DFT results

| Compound | Symmetry | Functional | Result |
|---|---|---|---|
| TaMo2Si6 | C222, no. 21 | r²SCAN | mean Bader effective charge QB of Ta 0.89 e; mean Bader effective charge QB of Mo 0.25 e; mean Bader effective charge QB of Si -0.23 e |
| PrSiAs3 | Pna21, no. 33 | r²SCAN | mean Bader effective charge QB of Pr 1.70 e; mean Bader effective charge QB of Si 1.40 e; mean Bader effective charge QB of As -1.03 e |
| AgRuF7 | P21/c, no. 14 | r²SCAN | mean Bader effective charge QB of Ag 1.33 e; mean Bader effective charge QB of Ru 2.53 e; mean Bader effective charge QB of F -0.55 e |
| TiIrO4 | Pc, no. 7 | r²SCAN | mean Bader effective charge QB of Ti 2.35 e; mean Bader effective charge QB of Ir 1.85 e; mean Bader effective charge QB of O -1.05 e |
| Sc6PTe3Se2 | C2/m, no. 12 | r²SCAN | mean Bader effective charge QB of Sc 1.57 e; mean Bader effective charge QB of P -2.31 e; mean Bader effective charge QB of Te -1.34 e; mean Bader effective charge QB of Se -1.54 e |
| KEr(SeO4)2 | P-3, no. 147 | r²SCAN | mean Bader effective charge QB of K 0.90 e; mean Bader effective charge QB of Er 2.33 e; mean Bader effective charge QB of Se 3.03 e; mean Bader effective charge QB of O -1.16 e |
| AgRhF6 | P-1 | r²SCAN | mean Bader effective charge QB of Ag 1.26 e; mean Bader effective charge QB of Rh 2.09 e; mean Bader effective charge QB of F -0.56 e |
| Cs4RhO5 | I4, no. 79 | r²SCAN | mean Bader effective charge QB of Cs 0.84 e; mean Bader effective charge QB of Rh 1.83 e; mean Bader effective charge QB of O -1.04 e |
| CoPt5Bi | P4/mmm, no. 123 | r²SCAN | mean Bader effective charge QB of Co 0.82 e; mean Bader effective charge QB of Pt -0.32 e; mean Bader effective charge QB of Bi 0.78 e |
| Ti(HAsO4)2·H2O | P21/c | r2SCAN+rVV10 | mean Bader effective charge QB of Ti 2.44 e; mean Bader effective charge QB of H 0.64 e; mean Bader effective charge QB of As 2.88 e; mean Bader effective charge QB of O -1.20 e |
| BiCuSnTe3 | P21/m | r2SCAN+rVV10 | mean Bader effective charge QB of Bi 0.75 e; mean Bader effective charge QB of Cu 0.17 e; mean Bader effective charge QB of Sn 0.69 e; mean Bader effective charge QB of Te -0.54 e |
| ordered K1.5Na0.5SeO4 | C2/c, no. 15 | r²SCAN | mean Bader effective charge QB of K 0.88 e; mean Bader effective charge QB of Na 0.90 e; mean Bader effective charge QB of Se 2.95 e; mean Bader effective charge QB of O -1.18 e |
| Y3Ir2Ga | P4/mmm, no. 123 | r²SCAN | mean Bader effective charge QB of Y 1.64 e; mean Bader effective charge QB of Ir -1.87 e; mean Bader effective charge QB of Ga -1.20 e |
| Ge13Si18P | Pm, no. 6 | r²SCAN | mean Bader effective charge QB of Ge -0.20 e; mean Bader effective charge QB of Si 0.22 e; mean Bader effective charge QB of P -1.36 e |
| TaSbO5 | P21/m, no. 11 | r²SCAN | mean Bader effective charge QB of Ta 3.13 e; mean Bader effective charge QB of Sb 3.02 e; mean Bader effective charge QB of O -1.23 e |
| Sc3MnC3 | Cmcm, no. 63 | r²SCAN | mean Bader effective charge QB of Sc 1.69 e; mean Bader effective charge QB of Mn 0.41 e; mean Bader effective charge QB of C -1.82 e |
| C13H20O7 | P21 | r2SCAN+rVV10 | mean Bader effective charge QB of C 0.53 e; mean Bader effective charge QB of H 0.06 e; mean Bader effective charge QB of O -1.14 e |
| ordered Sr2.5Ca0.5Ag | Immm, no. 71 | r²SCAN | mean Bader effective charge QB of Sr 1.01 e; mean Bader effective charge QB of Ca -1.08 e; mean Bader effective charge QB of Ag -1.99 e |
| Lu2Ni2In | Cmmm, no. 65 | r²SCAN | mean Bader effective charge QB of Lu 1.51 e; mean Bader effective charge QB of Ni -1.09 e; mean Bader effective charge QB of In -0.84 e |
| BaCa2Ga2 | I4/mmm, no. 139 | r²SCAN | mean Bader effective charge QB of Ba 1.12 e; mean Bader effective charge QB of Ca 1.19 e; mean Bader effective charge QB of Ga -1.76 e |
| Cu3GaTe4 | R3m, no. 160 | r2SCAN+rVV10 | mean Bader effective charge QB of Cu 0.20 e; mean Bader effective charge QB of Ga 0.62 e; mean Bader effective charge QB of Te -0.31 e |
| orthorhombic-I ZrO2 | Pbca, no. 61 | r²SCAN | mean Bader effective charge QB of Zr 2.69 e; mean Bader effective charge QB of O -1.35 e |
| TiPdPtZn | I-4m2 | r²SCAN | mean Bader effective charge QB of Ti 1.55 e; mean Bader effective charge QB of Pd -0.62 e; mean Bader effective charge QB of Pt -1.23 e; mean Bader effective charge QB of Zn 0.30 e |
| KNa2IrCl6 | R3, no. 146 | r2SCAN+rVV10 | mean Bader effective charge QB of K 0.85 e; mean Bader effective charge QB of Na 0.88 e; mean Bader effective charge QB of Ir 1.07 e; mean Bader effective charge QB of Cl -0.61 e |
| Sc4Ru2PtIn | R-3m | r²SCAN | mean Bader effective charge QB of Sc 1.54 e; mean Bader effective charge QB of Ru -1.63 e; mean Bader effective charge QB of Pt -2.02 e; mean Bader effective charge QB of In -0.86 e |
| SrLuCuSe2S | Cmcm, no. 63 | r²SCAN | mean Bader effective charge QB of Sr 1.54 e; mean Bader effective charge QB of Lu 1.92 e; mean Bader effective charge QB of Cu 0.35 e; mean Bader effective charge QB of Se -1.26 e; mean Bader effective charge QB of S -1.30 e |
| Zr2FeP2 | C2/m, no. 12 | r²SCAN | mean Bader effective charge QB of Zr 1.66 e; mean Bader effective charge QB of Fe -0.24 e; mean Bader effective charge QB of P -1.54 e |
| Mn2Rh5SnB2 | P4/mbm, no. 127 | r²SCAN | mean Bader effective charge QB of Mn 0.98 e; mean Bader effective charge QB of Rh -0.53 e; mean Bader effective charge QB of Sn 0.62 e; mean Bader effective charge QB of B 0.04 e |
| Y6NiBi2 | P-62m, no. 189 | r2SCAN+rVV10 | mean Bader effective charge QB of Y 1.20 e; mean Bader effective charge QB of Ni -2.96 e; mean Bader effective charge QB of Bi -2.12 e |
| Cs4TlF5 | I4, no. 79 | r²SCAN | mean Bader effective charge QB of Cs 0.89 e; mean Bader effective charge QB of Tl 0.79 e; mean Bader effective charge QB of F -0.87 e |
| Sc3Ni20P6 | Fm-3m | r²SCAN | mean Bader effective charge QB of Sc 1.63 e; mean Bader effective charge QB of Ni -0.10 e; mean Bader effective charge QB of P -0.48 e |
| Cs6AtBr5 | C2/m, no. 12 | r2SCAN+rVV10 | mean Bader effective charge QB of Cs 0.83 e; mean Bader effective charge QB of At -0.77 e; mean Bader effective charge QB of Br -0.84 e |